{"formula": "dehydrated amorphous SiO₂ with strained, exposed Si sites and 1.4 free OH/nm²", "case": "C atom (bonded to 3 H and C; C-C 1.47 Å) of intact adsorbed acetone, coverage = 0.69/nm2", "xc": "HSE06 ΔSCF on r²SCAN+rVV10 geometries", "remark": "not checked against measurements; one small patch, and a learned potential made the glass; the surface is metastable, as it has a lower form; at best metastable, as a reacted form is lower", "core-level C 1s binding-energy shift (relative to C bonded to 3 H and C in gaseous acetone) [eV]": 0.71}